Calculated properties

Sr3MgIn2 (P2/m) | PBEsol | average volume per atom 32.9 Å^3/atom
TaMo3Se6Te2 (Cm), neutral selenium monovacancy (site 3 of 6), 24-atom cell, μ_i = μ_i(pure element) | r2SCAN (remark: doubtful: it includes the strain energy of another functional's geometry) | E_f 2.76 eV
brownmillerite Sr2In2O5, substitutional potassium impurity at the strontium site, 25% K-doped | HLE17 | net magnetic moment of the simulation cell (spin only) 0.999 μB | largest atomic spin magnetic moment 0.274 μB
W2Mo2GeSi7 (P4mm), neutral Ge vacancy, 48-atom cell, from the pure elements | HSE06 (remark: doubtful: it includes the strain energy of another functional's geometry) | E_f 2.53 eV
cubic Y2O3 (Ia-3), In substituting for Y (site 1 of 2), 1 in 16 | optB88-vdW | calculated widest band gap in the vicinity of the Fermi level 3.592 eV | calculated occupied-unoccupied gap 3.592 eV; vs measured: undoped Y2O3 (cubic, Ia-3): band gap = 5.6 eV
kesterite Cu2ZnGeS4, substitutional nickel impurity at the germanium site, 1 in every 5 substituted | vdW-DF2 | net magnetic moment of the simulation cell (spin only) 1.998 μB | largest atomic spin magnetic moment 0.973 μB
wolframite-type ScNbO4 (P2/c), substitutional nickel impurity at the scandium site, 1 in every 4 substituted | PBEsol+SOC | net magnetic moment of the simulation cell (spin only) 1.011 μB | largest atomic spin magnetic moment 0.795 μB | maximum absolute local orbital moment 0.068 μB
gamma-TiAl (P4/mmm), Fe substituting for Al, 12.5% Fe | r2SCAN (remark: doubtful: the cells may be in different spin or electronic states, so their differences needn't come from the stated change) | electronic density of states near the Fermi level (within about 0.4 eV) 0.654 states/eV per atom
Nb3WMo2 (Cm), (010) slab, thickness t = 8.0 Å | HSE06 | calculated band gap 0.00 eV
Pd2Cu7 (P-31m), (10-10) slab, thickness t = 7.8 Å | HSE06 | calculated band gap 0.00 eV
Li2SrSe2 (P-3m1), (11-20) surface, 10.7 Å film | LDA | calculated band gap 2.50 eV
Mg3CdGe2 (Pn-3m) | HSE06 (remark: doubtful: it includes the strain energy of another functional's geometry) | formation energy -0.22 eV atom⁻¹
CuBiHfS4 (Imma), substitutional tantalum impurity at the hafnium site, 1 in every 4 substituted | r²SCAN+D3(BJ)-ATM (remark: doubtful) | net magnetic moment of the simulation cell (spin only) 0.111 μB | largest atomic spin magnetic moment 0.066 μB
CoRuAg3Cu3 (P2/m) | HSE06 | electronic density of states near the Fermi level (within about 0.4 eV) 0.330 states/eV per atom | spin polarization near the Fermi level -10.29 % | largest atomic spin magnetic moment 2.239 μB
β-Mn-type Mo3Al2C | LDA (remark: doubtful: it includes the strain energy of another functional's geometry) | formation energy -0.20 eV atom⁻¹
Mg4PdZn2 (R-3m), (0001) slab, thickness t = 14.4 Å | LDA | electronic density of states near the Fermi level (within about 0.2 eV) 0.403 states/eV per atom
Mn4AlGe (Pmc21) | HSE06 | electronic density of states near the Fermi level (within about 0.4 eV) 0.392 states/eV per atom | spin polarization near the Fermi level -35.44 % | largest atomic spin magnetic moment 3.876 μB
Cd4SSe2Te (I-42m) | PBEsol | electron effective mass 0.06 m_0
NaTi2O4 (Fd-3m), neutral titanium monovacancy, cell size N_atoms = 28 | GFN1-xTB (tight binding) | electronic density of states near the Fermi level (within about 0.4 eV) 0.001 states/eV per atom
FrLuS2 (P6_3/mmc), (11-20) slab, thickness t = 6.0 Å | HSE06 | surface energy 0.55 J/m2
MgV4GaC2 (P-6m2), (11-20) slab, thickness t = 4.4 Å | r2SCAN | work function φ 3.89 eV
Pd2P2O7 (C2/c), substitutional copper impurity at the palladium site (site 2 of 2), 1 in every 8 substituted | PET-OMat-S (machine-learned potential) | substitution energy -0.76 eV
SrPd2Si2, (100) film, about 8 Å thick | HISS+SOC | calculated band gap 0.00 eV
RhAuCuZn (F-43m), (110) surface, 8.5 Å film | r²SCAN+D3(BJ)+SOC | work function φ 4.87 eV
Hf3RhCo2 (P4/mmm) | MVS (remark: doubtful) | largest atomic spin magnetic moment 1.447 μB
beta-Ni2P2O7, (110) slab, thickness t = 5.0 Å | PBEsol (remark: not the ground state) | valence band maximum below the vacuum level 6.44 eV
KAsF6 (C2/m), (001) slab, thickness t = 16.8 Å | HSE12 | calculated band gap 9.08 eV
Co2Ni3Al5 (C2/m) | WC (remark: doubtful: it includes the strain energy of another functional's geometry) | formation energy -0.63 eV atom⁻¹
Ti3In2, (10-11) film, about 8 Å thick ({411} on the underlying cubic axes), with Al for the outermost In | r2SCAN | net spin moment 0.65 μ_B/atom
AuBiO2 (P2_1/m), (110) slab, thickness t = 9.2 Å | OFR2 | valence band maximum below the vacuum level 5.64 eV
Sc5SbTe4 (I4/m), neutral scandium monovacancy (next to 2 Sb and 4 Te), cell size N_atoms = 30 | HSE06 | electronic density of states near the Fermi level (within about 0.4 eV) 0.485 states/eV per atom
HfRhCoGa (F-43m), (110) surface, 4.3 Å film | PBEsol | calculated band gap 0.00 eV